At the RPBE on rescaled rev-vdW-DF2 geometries level, Ti replacing one Si atom at a depth of 0.6 Å in Ni-terminated δ-Ni2Si(100) (axes b < a < c) (remark: the same calculation in rev-vdW-DF2 missed its lab check on pure metals) shows an energy change on moving the impurity to this site from an equivalent site 3.5 Å below the surface of 0.24 eV. According to r2SCAN+rVV10 on rescaled rev-vdW-DF2 geometries, B in place of one Rh atom 2.2 Å below the stepped Rh(211) surface (B relaxes off the site) (remark: the same calculation in rev-vdW-DF2 missed its lab check on pure metals; the slab may have a lower magnetic state) has a substitution energy of B for Rh (B referenced to gas-phase BH3 minus 3/2 H2, Rh to solid Rh) of -0.74 eV and an energy change on moving the impurity to this site from an equivalent site 4.5 Å below the surface of -0.91 eV. According to r2SCAN+rVV10, wurtzite-structure AlN containing 25 at.% zinc and 25 at.% germanium relative to total cations (stress-free, one quasi-random Al24Zn12Ge12N48 cell, single domain) (remark: this method missed its lab check) has a piezoelectric tensor component d33 of 3.4 pm/V, a piezoelectric tensor component d31 of -1.6 pm/V, a piezoelectric tensor component d15 of -3.3 pm/V and a d33,f of a substrate-clamped film along the c axis of 2.52 pm/V. At the LAK on r2SCAN geometries level, an O atom (bonded to 2 Ga and 1 Zn; 2.68 Å from the defect) at an O vacancy holding one H (charge +1; as H on metal; the missing O was bonded to 1 Ga and 3 Zn; nearest metals Ga at 1.8 Å, Zn at 1.9 Å, Zn at 2.4 Å, Zn at 3.0 Å and Zn at 3.2 Å) in amorphous Ga-Zn-O with Ga:Zn = 1:2 (remark: such values missed their lab check; a learned potential made the glass; the sign means little, as η is near 1) shows a ¹⁷O C_Q of -4.12 MHz. According to HSE06 on r2SCAN geometries, an In atom (neighbours O at 2.08, 2.15, 2.20, 2.24 and 2.26 Å; H at 1.84 Å; nearest metal Zn at 2.94 Å; 1.84 Å from the defect) at interstitial H (charge -1; as H on metal; nearest metals In at 1.8 Å, Zn at 1.9 Å, Zn at 1.9 Å, Zn at 2.3 Å and Ga at 3.2 Å) in amorphous In-Ga-Zn oxide (In:Ga:Zn = 2:1:1) (remark: such values missed their lab check, which had only other elements; a learned potential made the glass; usually not the lowest form at this charge) has a ¹¹⁵In quadrupole coupling C_Q (eQV_zz/h) of 225 MHz and an asymmetry ηQ of the quadrupole coupling tensor of 0.28. At the PBEsol level, the band of the bend of CH bonded to three C (mixed with the motion of the slab's own bonds; 8 modes per cell) at the reacting site after the step C-H* + MoO2Cl2 → C-MoO2Cl* + HCl on H-terminated diamond(111) (one H per surface C atom) (0.9 nm² cell) (remark: not checked against measurements; the product may have lower forms) shows an infrared intensity I⊥ (per cell, field perpendicular to the surface plane) of 2.1 km/mol. At the r2SCAN level, the (1 2 -5)//(-1 1 -4) asymmetric boundary (50°) in Os2Al3-structured Ru2Al3 (remark: not checked against measurements) shows a GBE of 1.82 J m⁻². According to r2SCAN, an O atom (bonded to 4 Zn; 2.61 Å from the defect) at an O vacancy (charge +2; the missing O was bonded to 1 In, 1 Ga and 2 Zn; nearest metals Zn at 2.0 Å, Ga at 2.1 Å, In at 2.3 Å, Zn at 2.8 Å and Zn at 3.0 Å) in a-In–Ga–Zn–O with cation ratio In:Ga:Zn = 5:1:6 (remark: such values missed their lab check; a learned potential made the glass) has a ¹⁷O C_Q of -2.06 MHz and an asymmetry ηQ of the quadrupole coupling tensor of 0.86. According to ωB97M-V/SMD//B3LYP-D4 with no outer waters, aqueous [Au(NH3)2]⁺ (linear, singlet) has an intrinsic atomic orbital (IAO) charge of the Au atom of 0.47 e, a mean IAO charge per ammine ligand of 0.27 e and a highest IAO charge on any H atom of 0.355 e. According to r2SCAN, 1/6[-1-12](111) slip in cubic titanium carbide in Fm-3m (remark: not checked against measurements) has an ideal shear strength (atoms relaxed only normal to the slip plane) of 30.63 GPa and a GSFE at full slip (normal relaxation only) of 2936 mJ/m². According to r2SCAN on r2SCAN+rVV10 geometries, paired La_Hf and V_O at the 180° DW on (100) in o-HfO2 (Pca2_1) (with the tetragonal pattern kept and the polar layers in register, charge +1, defect at (0.5, 0, 0.5) and (0.25, -0.25, 0.25) of the non-polar parent's cell, 3-fold O site, one defect per 51 Å² of wall) (remark: not checked against measurements; the defect changes its form as the wall passes; a layer can be half reversed, so the wall's places are only nominal; the wall slides freely from some places; the fixed cell favours places midway through a step; uncorrected for its images' field, which can attract the wall) has a defect–wall interaction energy, with attraction counted as positive of 0.320 eV. At the DD-RSH-CAM level, a cerium substitutional on yttrium in C-type yttrium oxide (on the 8a site with 6 O neighbours at a mean 2.28 Å) (remark: less sure for a partly filled d or f shell; the host's gap may be too wide; not checked against measurements) shows a (0/+) charge transition level above the VBM of 4.14 eV and a (0/+) charge transition level below the CBM of 2.94 eV.